Computed values

## tetragonal Ti4MoCo3 (space group P4/mmm), Sc substitutional on Ti (ScTi) (next to 4 Co, 4 Mo and 6 Ti), sublattice concentration 1/16
r²SCAN+rVV10 results
substitution energy: 0.7 eV

## orthorhombic Ca2In8Ga (space group Cmmm), Cd substitutional on In (CdIn) (site 3 of 3), sublattice concentration 1/24
HSE06 results
substitution energy: 0.0 eV

## monoclinic RuCoNi6Si8 (space group Pm), Al substitutional on Si (AlSi) (site 7 of 8), sublattice concentration 1/16
r2SCAN results
substitution energy: 0.1 eV

## orthorhombic Y5Ge6 (space group Cmmm), Sn substitutional on Ge (SnGe) (9-fold site), sublattice concentration 1/18
MACE-MPA-0 (machine-learned potential) results
substitution energy: 0.5 eV

## tetragonal Pt5GaBi (space group P4/mmm), Sn substitutional on Bi (SnBi), sublattice concentration 1/4
HSE06 results
substitution energy: -1.0 eV

## monoclinic In3GaSe2S2 (space group Pm), As substitutional on S (AsS) (site 1 of 4), sublattice concentration 1/8
r²SCAN+D3(BJ) results
substitution energy: 1.9 eV

## tetragonal Mn2Ga3 (space group P4/m), Zn substitutional on Ga (ZnGa) (next to 8 Ga and 4 Mn), sublattice concentration 1/18
PBEsol results
substitution energy: -0.1 eV

## tetragonal BaMgPt2Zn (space group I-4m2), Ir substitutional on Pt (IrPt), sublattice concentration 1/10
r2SCAN results
substitution energy: 1.3 eV